First-principles data

According to HSE06, the (101) surface of Ra2TeH2 in I4/mmm (12.7 Å film) has an electron affinity (EA) of 0.8 eV.
At the HSE06 level, a neutral Sr-on-Ba antisite (Sr$_{\mathrm{Ba}}$) in ordered Ba$_{0.5}$Sr$_{0.5}$Al$_2$ in F-43m (simulation box of 24 atoms) shows a DOS within ~0.4 eV of E$_F$ of 0.434 states/eV per atom.